formula; symmetry; functional; result
Sr2Au6AlSi; R-3m; r²SCAN; "gold 5d occupation number per atom 9.7; centroid of the occupied Au 5d PDOS (E_F = 0) -5.00 eV; aluminum 3p occupation number per atom 2.9; centroid of the occupied Al 3p PDOS (E_F = 0) -3.39 eV; silicon 3p occupation number per atom 3.4; centroid of the occupied Si 3p PDOS (E_F = 0) -4.35 eV"
ZnInMoF6; P312; r2SCAN+U; heat of formation -2.47 eV per atom
Gd₇Pt₃; P6₃mc; r²SCAN; nearest-neighbour bond length d(Gd–Pt) 2.87 Å
In₂Se; I4₁/amd; r2SCAN+rVV10; "CIELAB lightness 77; a* 3; b* coordinate in CIELAB colour space -4; C* value in CIELAB color space 5"